Calculated properties

crystal, symmetry, theory, volume [Å³/atom]
ordered Mg0.5Hg0.5Se, #33, r2SCAN, 27.9
La3B2N4, #71, SevenNet-0 (machine-learned potential), 14.3
MgNi5P2, #71, HSE06, 12.1
PdGeS, Pca21, PET-OMat-S (machine-learned potential), 17.6
Sc3Pd2Cu, P4/mmm, SevenNet-l3i5 (machine-learned potential), 17.9
Cd5S3SeTe, Imm2, Stillinger-Weber (force field), 27.0
ordered MgAl0.5Ga1.5Te4, #5, PBEsol, 31.6
La3ScO6, #38, r2SCAN, 15.7
AgCu2Al, #59, PBEsol, 13.4
IrCo2AgAl4, #166, PBEsol, 13.0
Pd5Au3, #65, r²SCAN+rVV10, 15.6
BaNi3P2, #12, r2SCAN, 16.5
Nb4V3MoCr16, #215, PBEsol, 12.9
Co2Ni2Cu3, #8, r2SCAN, 11.0
CoPt4Ni, #123, EAM (force field), 13.5
Rb2RuI6, #225, MACE-MPA-0 (machine-learned potential), 42.0